Computed values

Task: estimate the transition-state theory on ωB97M-V//r2SCAN+rVV10 result for the reaction O-Hf(NEt2)3* + NH3 → O-Hf(NH2)(NEt2)2* + HNEt2 (co-reactant's ligand exchange; following O-H* + Hf(NEt2)4 → O-Hf(NEt2)3* + HNEt2; the grafted Hf is bonded to one O and one OH of the surface) on α-cristobalite SiO2(101) with single silanols (one OH per surface Si) at 4.9 per nm² (1.63 nm² surface cell) (remark: r2SCAN+rVV10 missed its lab check on barriers; a higher saddle may lie on the way; a lower path may exist).
Answer: log10 of the gas-surface reaction rate in s⁻¹ per free site at a reactant gas pressure of 1 Torr and 100 °C -4.9, log10 of the gas-surface reaction rate in s⁻¹ per free site at a reactant gas pressure of 1 Torr and 200 °C -3.5, log10 of the gas-surface reaction rate in s⁻¹ per free site at a reactant gas pressure of 1 Torr and 300 °C -2.6, log10 of the gas-surface reaction rate in s⁻¹ per free site at a reactant gas pressure of 1 Torr and 400 °C -1.9, log10(k/s⁻¹) from the adsorbed state at 100 °C -2.2 and log10(k/s⁻¹) from the adsorbed state at 200 °C 0.9

Task: estimate the PBEsol ΔSCF on r2SCAN+rVV10 geometries result for a C atom (bonded to H, 2 C and Mg; one of 5 alike) of intact adsorbed MgCp2 on bare (111)-oriented rhodium surface (coverage = 1.01/nm2) (remark: not checked against measurements; partly dissociated, with a bond stretched by over 18%; at best metastable, as a reacted form is lower; a charge-transfer final state, so the main line may lie higher).
Answer: core-level C 1s binding-energy shift (relative to C bonded to H, 2 C and Mg in gaseous MgCp2, after adding the adsorbate-free surface's work function) -0.42 eV

Task: estimate the HSE06 on r2SCAN geometries result for a Ga atom (bonded to 5 O; 3.93 Å from the defect) at an O vacancy (charge +2; the missing O was bonded to 3 In and 1 Ga; nearest metals Ga at 2.2 Å, In at 2.2 Å, In at 2.3 Å, In at 2.6 Å and Ga at 3.4 Å) in InGaZnO4 with an amorphous structure (remark: such values missed their lab check; a learned potential made the glass).
Answer: ⁷¹Ga QCC (C_Q) 8.1 MHz

Q: What does transition-state theory on rev-vdW-DF2//r2SCAN+rVV10 give for the etch step *NbF4 + *F → NbF5(g) (the Nb is an adatom, and takes F from the terrace) on Nb(110) with a terrace F density of 7.3 per nm² (1.23 nm² surface cell) (remark: not checked against measurements; a higher saddle may lie on the way; the products lie above the transition state)?
A: The base-10 logarithm of the rate constant over the barrier, in s⁻¹, at 25 °C is 0.1, the base-10 logarithm of the rate constant over the barrier, in s⁻¹, at 250 °C is 5.5 and the base-10 logarithm of the rate constant over the barrier, in s⁻¹, at 600 °C is 8.4.

Task: estimate the ωB97M-V//PBE0-D3(BJ) result for the gas-phase reaction cyclo[C(CH2CH3)CH2CH2CH2CH2CH] → cyclo[C(CH2)CH2CH2CH2CH2CH] + CH3.
Answer: enthalpy of reaction at 298 K 317.3 kJ/mol

Q: What does optB88-vdW//rev-vdW-DF2 give for the (10-11) surface plane of WAl5 (P6322) (outer planes as cut: Al/Al/Al/Al at depths of 0.0/0.3/0.6/1.0 Å, number 3 by rising energy of 3 such terminations, which differ deeper down) (remark: not checked against measurements)?
A: The WF is 4.36 eV.

Q: What does PBEsol on HSE06 geometries give for Sn on Si's site next to interstitial C in diamond cubic Si (Fd-3m) (charge -1, spin 1/2, about Cs symmetry, nucleus: Sn with 4 Si at 2.55 to 2.63 Å, part of the defect, 3.24 Å from the atom with the most spin) (remark: probably depends on the cell's size; the isotropic part lacks core polarization)?
A: The Fermi contact term of the ¹¹⁹Sn hyperfine interaction is -451 MHz and the A_dip(¹¹⁹Sn) (A∥ = A_iso + 2A_dip) is 8.73 MHz.

Q: What does PBEsol on r2SCAN+rVV10 geometries give for rutile-structured TiO2 with 2 yttrium substituted for titanium and 1 missing oxygen atom per 8 formula units (lowest-energy configuration sampled, (110) thin film at -2% biaxial epitaxial strain, space group P1, axes referred to ideal rutile with a ≤ b) (remark: not checked against measurements; for one orientation of the dopants)?
A: The mean Z*aa(O) is -2.56 e, the mean Born charge of oxygen in the b direction is -2.56 e and the average c-axis Born charge of oxygen is -2.96 e.

Q: What does HSE06 (relaxed in HSE06) give for N-doped amorphous In-Ga-O (one N_O, In:Ga = 1:2) (O site with d(O–Ga) = 1.83 Å and d(O–In) = 2.06, 2.15 Å in the defect-free cell) (remark: a learned potential made the glass; not checked against measurements, and a related check on crystals missed; one site in one model)?
A: The effective U parameter (correlation energy) is -1.11 eV.

Q: What does r2SCAN ΔSCF on r2SCAN+rVV10 geometries give for a Mo atom (in Cl3MoO; bonded to O and 3 Cl, and to Si of the surface) of reacted MoOCl4 (split into Cl3MoO (on Ni and Si) and Cl (on Si)) on bare (010) surface of NiSi (space group Pnma, b < a and b < c) (coverage = 0.89/nm2) (remark: its lab check passed, but had no case like this; the thin slab distorts; the surface is metastable, as it has a lower form; its calibration, in a metal, may not carry over; other products may be lower; less sure for a transition metal in a compound)?
A: The Fermi-referenced Mo 3d5/2 XPS binding energy calibrated to a single measured peak is 228.57 eV.

Task: estimate the r2SCAN ΔSCF on r2SCAN+rVV10 geometries result for a C atom (in C2H6N; bonded to 3 H and N; one of 2 alike) of reacted Sn(NMe2)4 (split into C6H18N3Sn (on Ru) and C2H6N (on Ru)) on bare (0001)-oriented ruthenium surface (coverage = 0.99/nm2) (remark: not checked against measurements; other products may be lower).
Answer: C 1s BE shift vs. C bonded to 3 H and N in Sn(NMe2)4(g) (WF of adsorbate-free surface added) -0.70 eV, C 1s core-level shift excluding final-state screening (vs. C coordinated to 3 H and one N in Sn(NMe2)4 gas, adsorbate-free substrate work function added) 1.84 eV and final-state (screening) part of the C 1s shift (relative to C bonded to 3 H and N in gaseous Sn(NMe2)4, after adding the adsorbate-free surface's work function) -2.54 eV

Task: estimate the rev-vdW-DF2 result for the surface reaction Ti(CH3)(NH2)Cl3_ads → Ti(CH3)(NH)Cl3_ads + H_ads on TiN(100), N/Ti termination (remark: this method missed its lab check).
Answer: Ea from the adsorbed reactant 1.35 eV